{"formula": "Rh(CH2CHCHCH2)Cp adsorbed on Rh(211) precovered with 11.2 H per nm²", "case": "surface cell area 1.78 nm²", "xc": "r²SCAN+rVV10//rev-vdW-DF2", "remark": "the same calculation in rev-vdW-DF2 missed its lab check on clean surfaces; the slab's lower magnetic state isn't used", "formation energy (against Rh(CH2CHCHCH2)Cp(g)) [eV]": -3.46}
{"formula": "CH₃CHCH on Ru(101̄5)", "xc": "r²SCAN+rVV10//rev-vdW-DF2", "remark": "the same calculation in rev-vdW-DF2 missed its lab check", "E_f (vs. CH₄(g), H₂(g)) [eV]": 1.75}
{"formula": "H interstitial defect in a low-density amorphous InGaZnO₄ network (5.24 g cm⁻³)", "case": "mean over 4 sites with 1 In + 1 Zn around the site, Fermi level at the conduction band minimum, against ½H2", "xc": "HSE06 hybrid DFT", "remark": "a learned potential made the glass; not checked against measurements", "defect formation energy for q = -1, with only the hydride counted at q = -1 [eV]": 1.00}
{"formula": "Al(CH₃)₃Br on Mo(110)", "xc": "rev-vdW-DF2", "remark": "this method missed its lab check; an adsorbate has partly split; a pose with a barely broken bond is lower; some starts fell apart, so it may be short-lived", "formation energy (reference phases: Al(s), HBr(g), CH₄(g), H₂(g)) [eV]": -0.98}
{"formula": "CH₂OH adsorbed on Ir(111) with an F precoverage of 13.6 nm⁻²", "case": "surface cell area 1.03 nm²", "xc": "r²SCAN+rVV10//rev-vdW-DF2", "remark": "the same calculation in rev-vdW-DF2 missed its lab check on clean surfaces", "formation energy w.r.t. CH₄(g) + H₂O(g) + H₂(g) [eV]": -0.55, "ΔE_ads relative to the clean surface (positive = weaker adsorption) [eV]": -1.23}